Simulation summary

[r2SCAN meta-GGA] La2O3 in P-3m1, A-type structure, in tension along [10-10], other stresses relaxed: true axial stress σ_t under 1% tensile strain = 0.84 GPa, true axial stress σ_t under 2.5% tensile strain = 1.99 GPa, true axial stress σ_t under 5% tensile strain = 3.65 GPa, true axial stress σ_t under 7.5% tensile strain = 5.13 GPa, true axial stress σ_t under 10% tensile strain = 6.44 GPa, true axial stress σ_t under 12.5% tensile strain = 7.73 GPa